| crystal | symmetry | system | functional | remark | calculated VBM–CBM gap [eV] |
|---|---|---|---|---|---|
| C10H12As2O8S2 | P-1 | - | HSE06+D3(BJ) | doubtful: the cell isn't fully relaxed | 1.9 |
| W4V5 | P-3m1 | - | DFT-LDA | - | 0.0 |
| Ga2InTeSe2 | P3m1 | P = 1.5 GPa | r2SCAN+D3(BJ) | - | 0.5 |
| Co4Ir3 | R3m | -2% strain applied along the [1-100] axis | DFT (PBEsol) | - | 0.0 |
| Al3AgNiPtZr3 | P-6 | - | DFT (PBEsol) | - | 0.0 |
| ZrSiS4 | I41/amd | - | WC | - | 1.4 |
| ordered FrBr0.2Cl0.2I0.6 | P1 | P1 ordering, 40% unlike pairs | TASK | - | 6.5 |
| Pb3Ag7 | C2/m | P = 10 GPa | HSE06 hybrid DFT | - | 0.0 |
| Sn3Si6C | Imm2 | -0.5% isotropic strain within the (001) plane | DFT (PBEsol) | - | 0.0 |
| CrGe2 | P6222 | same cell size and shape as CrSi2 | HSE06 hybrid DFT | - | 1.3 |
| Ni6CrSb | P4/mmm | +1.6% strain applied along the [110] axis | r2SCAN meta-GGA | - | 0.0 |
| GaAuS2 | P42/m | - | HSE06 hybrid DFT | - | 4.1 |
| Mo2W3Ta2 | R-3m | +2% isotropic strain within the (0001) plane | HSE12s | - | 0.0 |
| Ba2FePbO6 | Fm-3m | at 3 GPa | HSE12s | not the ground state | 0.0 |
| GaNiMg2O6 | R3 | +1% isotropic strain within the (0001) plane | HSE06 hybrid DFT | - | 0.0 |
| Ni3Sr4Sb | Pmm2 | - | HISS+SOC | - | 0.0 |